First-principles data

| Formula | Symmetry | Functional | Result |
|---|---|---|---|
| Y3Mg3Au2Ga | #189 | r2SCAN | EFG Vzz (Y) 4.28 ×10²¹ V/m²; Y quadrupolar asymmetry parameter ηQ 0.19; EFG Vzz (Mg) 0.73 ×10²¹ V/m²; Mg quadrupolar asymmetry parameter ηQ 0.16; magnitude of e²qQ/h at the Mg site 3.53 MHz; highest nuclear quadrupole resonance frequency of magnesium 1.05 MHz |
| Cd3Al2Si3O12 | Ia-3d | r2SCAN | electron effective mass m* 0.38 mₑ |